{"formula": "amorphous indium gallium zinc oxide with an atomic ratio of In:Ga:Zn = 2:1:3", "case": "O atom (bonded to 2 In and 2 Zn; 2.61 Å from the defect) at an O vacancy holding two H (charge +2; as one H on metal and a hydroxyl; the missing O was bonded to 3 In and 1 Zn; nearest metals In at 2.1 Å, In at 2.1 Å, Zn at 2.5 Å, In at 2.6 Å and Zn at 3.2 Å)", "xc": "LAK on r2SCAN geometries", "remark": "such values missed their lab check; a learned potential made the glass", "C_Q(¹⁷O) [MHz]": -2.97}
{"formula": "glassy InGaZnO4", "case": "O atom (bonded to 2 In, 1 Ga and 1 Zn; 3.03 Å from the defect) at an O vacancy (charge +2; the missing O was bonded to 2 Ga and 1 Zn; nearest metals Zn at 2.1 Å, Ga at 2.4 Å, Zn at 2.9 Å, Ga at 2.9 Å and In at 3.1 Å)", "xc": "LAK on r2SCAN geometries", "remark": "such values missed their lab check; a learned potential made the glass", "C_Q(¹⁷O) [MHz]": -2.55}
{"formula": "amorphous indium gallium zinc oxide with an atomic ratio of In:Ga:Zn = 3:1:1", "case": "O atom (bonded to 1 In, 1 Ga and 1 Zn at 1.78 to 2.10 Å), undefected host, quenched structure no. 6", "xc": "LAK on r2SCAN geometries", "remark": "such values missed their lab check; a learned potential made the glass", "C_Q(¹⁷O) [MHz]": 4.51}
{"formula": "amorphous indium gallium zinc oxide with an atomic ratio of In:Ga:Zn = 1:3:2", "case": "O atom (bonded to 1 In, 1 Ga and 2 Zn at 1.95 to 2.13 Å), undefected host, quenched structure no. 8", "xc": "r2SCAN with semicore states", "remark": "such values missed their lab check; a learned potential made the glass", "C_Q(¹⁷O) [MHz]": 2.61}